Simulation summary

Crystal & Space group & Case & Functional & Result \\
\hline
CaPbTi$_{2}$O$_{6}$ (calcium lead titanium oxide) & P4/mmm, #123 & under 4 GPa & DFT-PBEsol & lattice parameter along the a axis 5.462 angstrom; c 3.859 angstrom; ρ 6.333 g cm⁻³; average nearest-neighbor distance 2.087 angstrom; shortest center-to-vertex distance in the Ca coordination polyhedron 2.700 angstrom; longest Ca–X distance (X = first-shell neighbor) 2.731 angstrom \\
NaRhO2 & R-3m & - & RPBE & average electron speed at the Fermi level 1.505 10⁵ m/s \\